compound & space group & functional & result \\
\hline
Sr4RhSb & C2/c & r2SCAN & resistivity times mean free path along worst axis 95.2 ×10⁻¹⁶ Ω m²; spin polarisation of current 17 % \\
Rb4NaNi3F12 & Im-3m & r2SCAN+U & formation energy -2.64 eV/atom \\
K2CuP3S9 & P21/c & r2SCAN+rVV10 & elastic constant (C46) -0.7 GPa \\
Ti3Rh2Ir & P4/mmm & r2SCAN & interband ε2 (3 eV) 23; interband ε2 (5 eV) 13 \\
Cs3Fe2Cl9 & P6_3/mmc & r2SCAN+U+rVV10 & Curie Weiss temperature -8.0 K \\
Ti3TaNb & C2/m & r2SCAN & formation energy 0.07 eV/atom \\
Sc6SiBi2 & P-62m & r2SCAN & mean Bader charge (Sc) 1.24 e; mean Bader charge (Si) -3.09 e; mean Bader charge (Bi) -2.16 e \\
PaIrPO & P4/nmm & r2SCAN & calculated band gap 0.00 eV \\
NiPd2Au & R-3m & r2SCAN & absorption of a small sphere in water (400 to 700 nm) 15 μm²/μm³; absorption of a small sphere in water (700 to 1350 nm) 3.9 μm²/μm³ \\
NbZn15 & P-6m2 & r2SCAN & interband ε2 (3 eV) 19; interband ε2 (5 eV) 3.8 \\
BaZnTe2O7 & Ama2 & HSE06 & calculated least direct gap 3.59 eV; calculated band gap with spin-orbit coupling 3.58 eV; calculated least direct gap with spin-orbit coupling 3.60 eV \\
LaNiRuSi2 & I-4m2 & r2SCAN & interband ε2 (3 eV) 10; interband ε2 (5 eV) 7.6 \\